Relaxed structures from a DFT study of N(CH3)2 adsorbed on Al-terminated Al3Ta(110) precovered with 8.6 O per nm²

They can include metastable forms and reference structures, such as a clean host or a free molecule. Learned potentials proposed many of the starting structures, and made any amorphous part.

A slab (Al66C2H6NO12Ta18), relaxed in rev-vdW-DF2 with the first 48 atoms held:
105
Lattice="10.8783 0 0 -2.7196 12.8247 0 0 0 25" pbc="T T F"
Al 1.36 2.138 6
Al 4.079 2.138 6
Al 6.799 2.138 6
Al 9.518 2.138 6
Al -1.36 6.412 6
Al 1.36 6.412 6
Al 4.079 6.412 6
Al 6.799 6.412 6
Al -1.36 10.687 6
Al 1.36 10.687 6
Al 4.079 10.687 6
Al 6.799 10.687 6
Al 0 0 7.36
Ta 2.72 0 7.36
Al 5.439 0 7.36
Ta 8.159 0 7.36
Ta 0 4.275 7.36
Al 2.72 4.275 7.36
Ta 5.439 4.275 7.36
Al 8.159 4.275 7.36
Al 0 8.55 7.36
Ta 2.72 8.55 7.36
Al 5.439 8.55 7.36
Ta 8.159 8.55 7.36
Al 1.36 2.138 8.72
Al 4.079 2.138 8.72
Al 6.799 2.138 8.72
Al 9.518 2.138 8.72
Al -1.36 6.412 8.72
Al 1.36 6.412 8.72
Al 4.079 6.412 8.72
Al 6.799 6.412 8.72
Al -1.36 10.687 8.72
Al 1.36 10.687 8.72
Al 4.079 10.687 8.72
Al 6.799 10.687 8.72
Ta 0 0 10.079
Al 2.72 0 10.079
Ta 5.439 0 10.079
Al 8.159 0 10.079
Al 0 4.275 10.079
Ta 2.72 4.275 10.079
Al 5.439 4.275 10.079
Ta 8.159 4.275 10.079
Ta 0 8.55 10.079
Al 2.72 8.55 10.079
Ta 5.439 8.55 10.079
Al 8.159 8.55 10.079
Al 9.529 2.136 11.442
Al 6.81 6.429 11.448
Al -1.337 10.7 11.41
Al 6.786 10.715 11.415
Al 1.364 2.143 11.468
Al 4.088 2.123 11.527
Al 6.796 2.084 11.453
Al -1.357 6.432 11.496
Al 1.358 6.399 11.454
Al 4.061 6.401 11.483
Al 1.377 10.709 11.473
Al 4.087 10.725 11.543
Ta 2.714 8.557 12.708
Al 5.442 8.58 12.733
Ta 8.167 8.598 12.717
Ta 8.189 0.054 12.814
Ta 0.014 4.332 12.827
Ta 5.511 4.333 12.791
Al 8.29 4.324 12.839
Al 0.004 8.582 12.859
Al -2.703 12.753 12.858
Ta 0.02 12.796 12.864
Al 2.746 12.823 12.859
Al 2.82 4.413 13.273
Al 9.608 2.082 14.065
Al 1.433 2.247 14.109
O 7.122 3.757 14.076
Al -1.427 10.605 14.073
Al 6.843 10.62 14.062
Al 1.461 6.643 14.185
Al 4.103 2.113 14.336
O 5.525 5.808 14.278
Al 1.721 10.545 14.314
Al 9.252 6.583 14.381
Al 6.761 2.06 14.482
Al 4.054 6.818 14.493
O -0.034 5.814 14.584
O 8.255 1.186 14.744
O 0.109 11.223 14.652
O 2.657 1.176 14.763
O 2.789 5.589 14.779
Al 6.618 7.149 14.915
O 0.02 2.801 14.959
O 5.392 10.803 14.969
Al 4.203 9.507 15.068
O 5.379 1.953 15.473
O 8.066 6.554 15.643
O 5.035 7.924 15.619
N 2.717 10.373 16.029
H 3.708 12.256 16.099
H 1.641 8.577 16.44
C 3.055 11.643 16.73
C 1.923 9.516 16.944
H 2.14 12.212 16.958
H 1.002 10.032 17.261
H 3.587 11.427 17.671
H 2.509 9.262 17.843

A slab (Al66C2H6NO12Ta18), relaxed in rev-vdW-DF2 with the first 48 atoms held:
105
Lattice="10.8783 0 0 -2.7196 12.8247 0 0 0 25" pbc="T T F"
Al 1.36 2.138 6
Al 4.079 2.138 6
Al 6.799 2.138 6
Al 9.518 2.138 6
Al -1.36 6.412 6
Al 1.36 6.412 6
Al 4.079 6.412 6
Al 6.799 6.412 6
Al -1.36 10.687 6
Al 1.36 10.687 6
Al 4.079 10.687 6
Al 6.799 10.687 6
Al 0 0 7.36
Ta 2.72 0 7.36
Al 5.439 0 7.36
Ta 8.159 0 7.36
Ta 0 4.275 7.36
Al 2.72 4.275 7.36
Ta 5.439 4.275 7.36
Al 8.159 4.275 7.36
Al 0 8.55 7.36
Ta 2.72 8.55 7.36
Al 5.439 8.55 7.36
Ta 8.159 8.55 7.36
Al 1.36 2.138 8.72
Al 4.079 2.138 8.72
Al 6.799 2.138 8.72
Al 9.518 2.138 8.72
Al -1.36 6.412 8.72
Al 1.36 6.412 8.72
Al 4.079 6.412 8.72
Al 6.799 6.412 8.72
Al -1.36 10.687 8.72
Al 1.36 10.687 8.72
Al 4.079 10.687 8.72
Al 6.799 10.687 8.72
Ta 0 0 10.079
Al 2.72 0 10.079
Ta 5.439 0 10.079
Al 8.159 0 10.079
Al 0 4.275 10.079
Ta 2.72 4.275 10.079
Al 5.439 4.275 10.079
Ta 8.159 4.275 10.079
Ta 0 8.55 10.079
Al 2.72 8.55 10.079
Ta 5.439 8.55 10.079
Al 8.159 8.55 10.079
Al 6.781 2.091 11.439
Al 9.534 2.126 11.435
Al 1.369 2.167 11.441
Al -1.357 10.684 11.419
Al 4.084 2.148 11.467
Al -1.357 6.437 11.45
Al 1.346 6.393 11.46
Al 4.063 6.382 11.497
Al 6.806 6.427 11.461
Al 1.378 10.701 11.474
Al 4.086 10.726 11.543
Al 6.794 10.69 11.452
Ta 2.701 8.541 12.726
Al 5.401 8.613 12.732
Ta 8.194 0.083 12.795
Al 8.266 4.186 12.821
Ta -0.007 4.282 12.838
Ta 5.517 4.315 12.795
Al 0.008 8.587 12.822
Al -2.683 12.81 12.843
Ta 0.013 12.82 12.777
Ta 8.144 8.582 12.87
Al 2.743 12.805 12.857
Al 2.814 4.336 13.235
Al -1.269 10.707 14.05
Al 1.525 2.1 14.096
Al 9.62 2.054 14.077
O 7.11 3.764 14.14
Al 9.351 6.312 14.092
Al 4.047 2.029 14.206
Al 1.45 6.62 14.2
Al 6.658 10.798 14.192
O 5.526 5.775 14.314
Al 3.999 6.743 14.448
Al 1.725 10.506 14.356
Al 6.713 2.061 14.498
O 2.76 5.501 14.732
O 0.009 5.768 14.709
O 8.149 10.008 14.706
O 0.195 11.334 14.739
O 8.228 1.214 14.761
O 0.096 2.82 14.849
Al 6.441 7.226 14.833
O 8.152 7.188 15.004
Al 4.11 9.408 15.161
O 5.312 10.661 15.22
O 5.281 1.902 15.419
O 4.934 7.82 15.682
N 2.624 10.263 16.114
H 3.611 12.145 16.241
H 1.495 8.483 16.439
C 2.949 11.516 16.846
C 1.767 9.41 16.97
H 2.026 12.076 17.069
H 0.839 9.938 17.247
H 3.465 11.283 17.792
H 2.299 9.132 17.895

A slab (Al66O12Ta18), relaxed in rev-vdW-DF2 with the first 48 atoms held:
96
Lattice="10.8783 0 0 -2.7196 12.8247 0 0 0 25" pbc="T T F"
Al 1.36 2.138 6
Al 4.079 2.138 6
Al 6.799 2.138 6
Al 9.518 2.138 6
Al -1.36 6.412 6
Al 1.36 6.412 6
Al 4.079 6.412 6
Al 6.799 6.412 6
Al -1.36 10.687 6
Al 1.36 10.687 6
Al 4.079 10.687 6
Al 6.799 10.687 6
Al 0 0 7.36
Ta 2.72 0 7.36
Al 5.439 0 7.36
Ta 8.159 0 7.36
Ta 0 4.275 7.36
Al 2.72 4.275 7.36
Ta 5.439 4.275 7.36
Al 8.159 4.275 7.36
Al 0 8.55 7.36
Ta 2.72 8.55 7.36
Al 5.439 8.55 7.36
Ta 8.159 8.55 7.36
Al 1.36 2.138 8.72
Al 4.079 2.138 8.72
Al 6.799 2.138 8.72
Al 9.518 2.138 8.72
Al -1.36 6.412 8.72
Al 1.36 6.412 8.72
Al 4.079 6.412 8.72
Al 6.799 6.412 8.72
Al -1.36 10.687 8.72
Al 1.36 10.687 8.72
Al 4.079 10.687 8.72
Al 6.799 10.687 8.72
Ta 0 0 10.079
Al 2.72 0 10.079
Ta 5.439 0 10.079
Al 8.159 0 10.079
Al 0 4.275 10.079
Ta 2.72 4.275 10.079
Al 5.439 4.275 10.079
Ta 8.159 4.275 10.079
Ta 0 8.55 10.079
Al 2.72 8.55 10.079
Ta 5.439 8.55 10.079
Al 8.159 8.55 10.079
Al 6.799 2.095 11.438
Al 9.53 2.139 11.44
Al -1.34 10.698 11.423
Al 1.368 10.706 11.42
Al 6.784 10.715 11.428
Al 1.366 2.143 11.462
Al 4.087 2.13 11.524
Al -1.353 6.434 11.497
Al 1.364 6.4 11.466
Al 4.064 6.389 11.489
Al 6.817 6.419 11.452
Al 4.09 10.73 11.554
Al 5.483 8.544 12.698
Ta 8.173 8.599 12.723
Ta 8.19 0.071 12.809
Ta 0.016 4.337 12.827
Ta 5.502 4.319 12.778
Al 8.282 4.324 12.844
Ta 2.727 8.576 12.797
Al 5.471 0.058 12.851
Al -0.004 8.572 12.858
Al -2.704 12.756 12.865
Ta 0.025 12.801 12.854
Al 2.816 4.411 13.26
Al 9.605 2.1 14.066
Al 1.42 2.244 14.101
O 7.12 3.709 14.063
Al -1.436 10.595 14.105
Al 6.802 10.641 14.096
Al 1.663 10.677 14.083
Al 1.465 6.63 14.223
O 5.546 5.767 14.298
Al 4.096 2.152 14.354
Al 9.264 6.584 14.385
Al 6.761 2.026 14.516
Al 4.071 6.743 14.536
O -0.034 5.798 14.586
O 2.659 1.187 14.738
O 8.27 1.171 14.736
O 0.098 11.238 14.688
O 2.78 5.553 14.801
Al 6.64 7.108 14.921
Al 4.294 9.409 14.932
O 0.018 2.814 14.958
O 5.383 10.759 15.094
O 5.368 1.925 15.483
O 8.085 6.511 15.646
O 5.06 7.872 15.623
